compound & system & functional & remark & result \\
\hline
amorphous Hf2Si2O5N2 & reaction Si-O + HBr → Si-Br + H-O of one molecule with one Si-O bond, at one 1.61 Å bond picked for a low transition state, with the attacked Si bonded to 3 O and 1 N, and the leaving O to 2 Si at an angle of 176° to the bond, in the product & r²SCAN+rVV10 & a learned potential made the glass; other bonds change too; the attacked bond doesn't fully break & Si(attacked)–O(leaving) distance 1.81 Å; Si···Br separation of the attacked centre and the guest molecule's Br 2.54 Å; distance between the Br of the molecule and the transferred H 2.19 Å; distance between the leaving-group oxygen and the transferring hydrogen 1.00 Å \\
normal-density amorphous SiO$_{2}$ generated by bond switching & reaction Si-O + H2 → Si-H + H-O of one molecule with one Si-O bond, molecular precursor state at one 129° Si–O–Si bridge selected for a low transition state, bond to be broken 1.64 Å, 4 O on the attacked Si, 2 Si on the leaving O & r²SCAN+rVV10 & the glass is a bond-switching model & Si(attacked)–O(leaving) distance 1.64 Å; distance from the molecule-derived attacking H to the attacked Si site 3.64 Å; H–H separation between the attacking and transferring atoms of the molecule 0.75 Å; distance between the leaving-group oxygen and the transferring hydrogen 3.97 Å \\
Y$_{2}$Si$_{2}$O$_{7}$ (amorphous) & reaction Si-O + NH3 → Si-NH2 + H-O of one molecule with one Si-O bond, at the transition state, for one typical 1.64 Å Si–O bond, with the attacked Si bonded to 4 O and the leaving O to 2 Si and 1 Y at 101° and 121° to the bond & r²SCAN+rVV10 & a learned potential made the glass; other bonds change too; the highest of 2 saddles & Si(attacked)–O(leaving) distance 2.33 Å; Si···N separation of the attacked centre and the guest molecule's N 1.83 Å; distance between the N of the molecule and the transferred H 1.07 Å; distance between the leaving-group oxygen and the transferring hydrogen 2.27 Å \\
B/P co-doped amorphous silica (3 B and 2 P per 14 Si, Si$_{28}$B$_{6}$P$_{4}$O$_{75}$ supercell) & reaction Si-O + H2S → Si-SH + H-O of one molecule with one Si-O bond, product structure from scission of a representative 1.62 Å bond in a 136° Si–O–Si bridge, target Si originally bound to 4 O, departing O to 2 Si & r²SCAN+rVV10 & the glass is a bond-switching model & Si(attacked)–O(leaving) distance 2.95 Å; Si···S separation of the attacked centre and the guest molecule's S 2.07 Å; distance between the S of the molecule and the transferred H 3.49 Å; distance between the leaving-group oxygen and the transferring hydrogen 0.97 Å \\
La$_{2}$Si$_{2}$O$_{7}$ (amorphous) & reaction Si-O + HF → Si-F + H-O of one molecule with one Si-O bond, at one 1.61 Å bond picked for a low transition state, with the attacked Si bonded to 4 O, and the leaving O to 1 Si and 2 La at angles of 121° and 125° to the bond, at the transition state & r²SCAN+rVV10 & a learned potential made the glass; other bonds change too; the attacked bond doesn't fully break & Si(attacked)–O(leaving) distance 1.64 Å; Si···F separation of the attacked centre and the guest molecule's F 2.74 Å; distance between the F of the molecule and the transferred H 1.07 Å; distance between the leaving-group oxygen and the transferring hydrogen 1.32 Å \\
organosilicate glass (SiCOH) with CH3/Si = 1 (Si$_{22}$C$_{22}$O$_{33}$H$_{66}$ model) & reaction Si-O + H2S → Si-SH + H-O of one molecule with one Si-O bond, saddle-point configuration for one bond chosen for a low-lying TS, originally 1.64 Å long, with target Si attached to 3 O and 1 C and departing O to 2 Si at 127° relative to the bond & r²SCAN+rVV10 & the glass is a bond-switching model & Si(attacked)–O(leaving) distance 2.11 Å; Si···S separation of the attacked centre and the guest molecule's S 2.35 Å; distance between the S of the molecule and the transferred H 2.11 Å; distance between the leaving-group oxygen and the transferring hydrogen 0.99 Å \\
amorphous ZrSiO4 & reaction Si-O + H2 → Si-H + H-O of one molecule with one Si-O bond, at one 1.61 Å bond picked for a low transition state, with the attacked Si bonded to 4 O, and the leaving O to 1 Si and 1 Zr at an angle of 126° to the bond, in the product & r²SCAN+rVV10 & a learned potential made the glass; the attacked bond doesn't fully break & Si(attacked)–O(leaving) distance 1.88 Å; distance from the molecule-derived attacking H to the attacked Si site 1.51 Å; H–H separation between the attacking and transferring atoms of the molecule 2.25 Å; distance between the leaving-group oxygen and the transferring hydrogen 0.97 Å \\
Na$_{2}$Si$_{2}$O$_{5}$ (amorphous) & reaction Si-O + HF → Si-F + H-O of one molecule with one Si-O bond, at one 1.57 Å bond picked for a low transition state, with the attacked Si bonded to 4 O, and the leaving O to 1 Si and 3 Na at angles of 94°, 99° and 127° to the bond, in the product & r²SCAN+rVV10 & a learned potential made the glass; other bonds change too; the attacked bond doesn't fully break & Si(attacked)–O(leaving) distance 1.67 Å; Si···F separation of the attacked centre and the guest molecule's F 1.74 Å; distance between the F of the molecule and the transferred H 2.32 Å; distance between the leaving-group oxygen and the transferring hydrogen 1.00 Å \\